Simulation summary

At the r²SCAN level, Sc2Sn (space group No. 194) shows a ρλ product along the least favorable axis of 32.2 ×10⁻¹⁶ Ω m² and a current spin polarization of 7 %.
At the r²SCAN level, Nd4FeOS6 (space group No. 186) shows an effective mass of electrons along the crystallographic c axis of 1.7 m₀.
According to r2SCAN+rVV10, C4H7InO5 (space group No. 63) has a 2p-projected electron count per C site in the occupied bands of 2.5, an occupied C 2p band center relative to the valence band maximum of -4.22 eV, a 2p-projected electron count per O site in the occupied bands of 4.7 and an occupied O 2p band center relative to the valence band maximum of -2.70 eV.
According to r²SCAN, Zn2NCl (space group No. 33) has an E(VB) − E(VB−1) of 0.03 eV.
According to r2SCAN+rVV10, TlPuGeS3 (space group No. 11) has a total magnetic moment per atom of 0.00 μB per atom.
According to r²SCAN, ZrFe4Zn (space group No. 216) has a reflectance dip wavelength of 450 nm and a reflectance R(λ_dip) of 46 %.
According to r²SCAN, Sc3Au2Sn (space group No. 65) has a 5p-projected electron count per Sn site in the occupied bands of 3.3 and a tin 5p band centre (filled states only, Fermi level at zero) of -3.08 eV.
At the r2SCAN+rVV10 level, Ba5InTe6 (space group No. 12) shows an electron DOS effective mass of 8.5 m₀, an electron effective density of states (Nc) at 300 K of 6.2e+20 per cm³, a spacing of the two lowest conduction bands in the spin channel of the CBM of 1.08 eV, an effective hole mass of 5.7 m₀, a DOS effective mass m*_DOS (holes) of 6.0 m₀ and an effective density of states in the valence band at 300 K of 3.7e+20 per cm³.
According to r²SCAN, Sc2NiCu (space group P4/mmm) (remark: metallic, and in good metals electrons carry most of the heat) has a ratio of bulk to shear moduli (K/G) of 2.44, a compressional wave velocity of 5.49 km s⁻¹, a transverse acoustic velocity of 2.83 km s⁻¹, an average sound velocity of 3.16 km s⁻¹, a θD of 372 K and a theoretical minimum κL of 0.97 W/(m·K).
At the r2SCAN+rVV10 level, K2HgZnBr6 (space group R3) shows a hole effective mass in the ab plane of 3.2 m₀ and a hole effective mass along c of 9.9 m₀.
At the r2SCAN+U+rVV10 level, KMnBrCl2 (space group P4/mmm) shows a ΔE_hull of 40 meV/atom and a mass density of 3.05 g/cm3.
According to r²SCAN, ZrCo2Zn (space group No. 123) has a N(EF) of 0.081 per eV per atom.
According to r²SCAN, CaCuAgIn (space group No. 216) has a N(EF) of 0.41 per eV per atom.
At the HSE06 level, C7H7N5O3 (space group No. 2) shows a calculated band-gap energy of 4.07 eV.
At the r²SCAN level, Ti2PdZn3 (space group Fmmm) shows an atomic volume of 14.8 A^3/atom.
According to r²SCAN, ScCuGa2 (space group No. 63) has an average interband ε₂ between 800 and 2500 nm of 26.
At the HSE06 level, Sc3In3UTe8 (space group No. 166) shows a calculated band-gap energy of 0.00 eV.
According to r2SCAN + spin-orbit coupling, Fe2Ni8In (space group C2/m) has a spin part of the magnetisation of 0.97 T.
According to r²SCAN, MoPd8Pt2 (space group No. 2) has a Vzz at the Mo nucleus of -3.11 ×10²¹ V/m², an electric field gradient asymmetry η at the molybdenum nucleus of 0.36, a magnitude of the Mo quadrupole coupling constant of 1.66 MHz and a highest zero-field quadrupole resonance frequency of the Mo nuclei of 0.485 MHz.
At the r²SCAN level, BaMgCu2 (space group R-3m) shows a 5p-projected electron count per Ba site in the occupied bands of 6.0, a barium 5p band centre (filled states only, Fermi level at zero) of -14.17 eV, a 3d-projected electron count per Cu site in the occupied bands of 9.9 and a copper 3d band centre (filled states only, Fermi level at zero) of -3.00 eV.
According to r²SCAN, Ba2MgIn (space group No. 63) has an atomic volume of 38.7 A^3/atom.
According to r²SCAN, LaPd6Au6 (space group Immm) has a reflectance dip wavelength of 390 nm and a reflectance R(λ_dip) of 45 %.
According to HSE06, C7H7Br (space group No. 4) has a calculated band-gap energy of 4.32 eV.
According to r²SCAN, Mg5Ge2Bi2 (space group No. 64) has a plasma frequency ωp of 3.11 eV, a root-mean-square Fermi velocity of 5.73 ×10⁵ m/s, a ρ0λ product of 31.8 ×10⁻¹⁶ Ω m², an ωp,min of 1.92 eV, a largest principal value of ωp of 3.71 eV and a resistivity–mean free path product along the best axis of 21.7 ×10⁻¹⁶ Ω m².